DFT results

Calculations on Ti2CSb (space group R-3m) with r2SCAN yield a lattice constant a of 3.233 Å and a lattice constant c of 20.13 Å.